Computed values

PBE predicts that Mg6Pd (I4/mmm) has a magnetization M of 0.0 μB per atom.

rev-vdW-DF2 predicts that CaI2 (P-3m1) has a magnetization M of 0.0 μB per atom.

r2SCAN gives Sr2Ti2O5 (P42/mmc) (wavelength: 633, thickness: 10) a lowest plasma energy ħω_p over all polarisations of 2.08 eV, a median-to-maximum ratio of the plasma frequencies along the three principal axes of 1, a spectral width of the transparent region above the lowest plasmon frequency of 2.16 eV, a reflectivity at 633 nm of 7 %, a −ε′/ε″ (633 nm) of 0.00 and a L* of 29.

r2SCAN+rVV10 predicts that YBrF (P4/nmm) has a ρ_calc of 5.21 g/cm³, an energy relative to competing phases of 309 meV/atom, a cohesive energy of the solid of 4.93 eV per atom and a density of states at the Fermi level of 0.36 per eV per atom.

r2SCAN+rVV10 gives K2HfO3 (P63/mcm) a static dielectric constant of 18.

r2SCAN+D4 predicts that Cu2ZnBr2Cl2 (Fmm2) has an E_form of -0.8 eV per atom.

r2SCAN gives CuNi4O5 (C2/m) a volume of 9 A^3/atom.

r2SCAN predicts that CdGaPS (Pmn21) has an electron effective mass of 0.14 m_0.